| crystal | symmetry | method | remark | B/G | longitudinal sound velocity [km s⁻¹] | transverse sound velocity [km s⁻¹] | mean sound velocity v$_{m}$ [km s⁻¹] | θ$_{D}$ [K] | κ$_{L}$,min [W/(m·K)] |
|---|---|---|---|---|---|---|---|---|---|
| Nb6Mo5Al | Immm | r2SCAN | metallic, and in good metals electrons carry most of the heat | 2.67 | 5.98 | 2.99 | 3.35 | 390 | 1.0 |
| Ga1 N1 Ta3 | Cmcm | r2SCAN | metallic, and in good metals electrons carry most of the heat | 2.28 | 5.17 | 2.72 | 3.04 | 373 | 1.0 |
| Ag2 Mg1 Pd1 | P4/mmm | r2SCAN | metallic, and in good metals electrons carry most of the heat | 2.51 | 4.34 | 2.22 | 2.48 | 291 | 0.76 |
| Bi1 Ga1 Ir2 Nb2 | I$\bar{4}$2d | r2SCAN | - | 2.58 | 4.72 | 2.39 | 2.68 | 296 | 0.73 |